r2SCAN run on OsAl (Pm-3m, no. 221), free-standing [111] nanowire (d = 0.57 nm), 10 atoms/cell, cell formula Al5Os5 (remark: partly reconstructed from the ideal cut; magnetic here, unlike the bulk, perhaps spuriously) finished: average bond length change upon relaxation from the ideal cut = 0.9 %, maximum transverse internuclear separation d_max in the wire = 4.8 Å
r2SCAN run on InN (P63mc) with C on 2.78% of the In sites (8.9×10²⁰ cm⁻³), periodic array of neutral dopants, at the undoped r2SCAN lattice, site symmetry m, no spin-orbit coupling (remark: the same calculation in HSE06 missed its lab check) finished: shift of the absorption onset to higher energy on filling the rigid bands of the undoped host with as many electrons = 1.741 eV, optical mass m_opt of the unperturbed host bands filled to the same electron concentration = 0.426 m_e, unscreened free-carrier plasma energy from rigid filling of the undoped host's conduction bands to the same electron concentration = 1.70 eV
r2SCAN with a full core hole run on amorphous gallium-zinc oxide (1:1 Ga:Zn), O atom (neighbours Ga at 1.82 Å (which has 4 O), Ga at 1.90 Å (3 O), Zn at 1.96 Å (4 O); 3.5 Å from the defect) at an O vacancy (charge 0; the missing O was bonded to 3 Ga; nearest metals Ga at 1.5 Å, Ga at 1.9 Å, Ga at 2.1 Å, Zn at 3.2 Å and Zn at 3.6 Å) (remark: such values missed their lab check; a learned potential made the glass; includes a lasting rearrangement of the glass) finished: oxygen K-edge absorption threshold shift ΔE relative to the same atom in the absence of the defect = -0.39 eV, O K-edge absorption centroid shift relative to the same atom without the defect = 0.01 eV
r2SCAN on HSE06 geometries run on alpha-Al2O3, Ge_Al–N_O center, charge -1, spin 1/2, about C1 symmetry, nucleus: Ge with 1 N at 1.79 Å and 4 O at 1.98 to 2.21 Å, part of the defect and with the most spin (remark: this charge is never the stable one; the isotropic part lacks core polarization) finished: ⁷³Ge Fermi contact hyperfine interaction = -1268 MHz, anisotropic ⁷³Ge hyperfine coupling constant b (A∥ = a + 2b) = -11.9 MHz
HSE06 on r2SCAN geometries run on amorphous indium-gallium oxide (1:5 In:Ga), Ga atom (bonded to 5 O; 3.71 Å from the defect) at interstitial H (charge -1; as a hydroxyl; nearest metals Ga at 2.3 Å, Ga at 2.8 Å, Ga at 2.8 Å, Ga at 2.8 Å and Ga at 3.2 Å) (remark: such values missed their lab check; a learned potential made the glass; the structure isn't a minimum in HSE06; metals trap two of the electrons, and in HSE06 such forms are almost never as stable as charge +1; the sign means little, as η is near 1) finished: ⁷¹Ga NMR quadrupolar coupling parameter C_Q = 10.8 MHz
r2SCAN molecular dynamics run on initially bare Cu(111), then modified (added S: 1.5 per nm²), recoil ejection of CuS from the surface, kick along the outward normal to the group CuS as a whole with ligands that it shared with its neighbours, which has 9 Cu-Cu and 2 S-Cu bonds to the surface and whose Cu lies 1.60 Å below the highest atom, 0.66 nm² cell at 0 K, one trajectory after a recoil of 9.019 eV finished: change in CuS height from 0 to 118.97 fs = 3.51 Å, change in CuS height from 0 to 146.37 fs = 4.02 Å, change in CuS height from 0 to 176.28 fs = 4.52 Å
r2SCAN run on beta-Ga2O3 (C2/m) containing 1.6×10²¹ selenium atoms per cubic centimeter in place of 4.17% of its gallium atoms, neutral dopants periodically arranged on Cs sites with 4-fold oxygen coordination, undoped lattice constants from r2SCAN, SOC omitted (remark: not checked against measurements; another form is close in energy, and other methods may prefer it) finished: mean energy of the majority-spin Se p level in the conduction band (above the valence band edge) = 4.79 eV, bottom of the majority-spin Se p level in the conduction band (above the valence band edge) = 4.36 eV, top of the majority-spin Se p level in the conduction band (above the valence band edge) = 5.32 eV, filling of the majority-spin Se p level in the conduction band = 0.0 %, share on Se of the majority-spin Se p level in the conduction band = 39 %
RPBE on rescaled PBEsol geometries run on Co (P63/mmc), free-standing 0.79 nm thick (0001) film, 4 atomic layers, with 9.6 H atoms/nm² adsorbed in an ordered layer on the top face, 300 K, current along [11-20] (remark: not checked against measurements) finished: ballistic Landauer conductance per unit width at μ − EF = -0.2 eV = 9.20 G₀/nm, ballistic Landauer conductance per unit width at μ − EF = -0.1 eV = 9.07 G₀/nm, ballistic Landauer conductance per unit width at μ − EF = +0.1 eV = 10.8 G₀/nm, ballistic Landauer conductance per unit width at μ − EF = +0.2 eV = 11.5 G₀/nm
HSE06 run on monoclinic ZrO2 (P2_1/c, no. 14), Pt_i, most stable configuration on the diffusion path (remark: a rival form or path lies close; not checked against measurements) finished: lowest principal value of the elastic dipole tensor for q = +2, EF = E_VBM (positive = expansive) = 8.9 eV, intermediate principal value of the elastic dipole tensor (positive = expansive) for charge state +2, Fermi level at the VBM = 16.8 eV, largest principal value of the elastic dipole tensor in charge state +2 with the Fermi level at the VBM (positive for lattice expansion) = 20.0 eV
HSE06 run on O vacancy in the vicinity of the a-SiO2/a-Y2O3 interface, site with 1 Si and 3 Y neighbors in amorphous Y2O3, 0.7 Å away from interface 1 (remark: one site in one model) finished: net spin magnetic moment in charge state +2 = 0.00 μB, closest Y–Y distance across the vacancy at charge +2 = 3.56 Å
binary-encounter-Bethe (BEB) theory on G0W0 levels//ωB97X-D3(BJ) run on gaseous tBuSH, name: tert-butanethiol (remark: not checked against measurements) finished: E(σ_max) for electron-impact ionization = 69 eV
TASK on r2SCAN geometries run on In2O3 (Ia-3) doped with sulfur to 9.5×10²⁰ cm⁻³ (2.08% of the oxygen sites), without spin-orbit coupling, periodic arrangement of neutral dopant atoms, undoped bulk r2SCAN cell dimensions (remark: not checked against measurements) finished: conduction-band velocity normalised to the undoped value, after correction for supercell folding, at the energy to which one electron per dopant would fill the band = 1, spectral weight retained by the unfolded CB at the energy that one electron per dopant would fill it to = 97 %, fraction of conduction-band weight on sulfur at the level one electron per dopant would fill to = 1.2 %, host CB weight on the substitution site before doping (at EF for one electron per dopant) = 0.9 %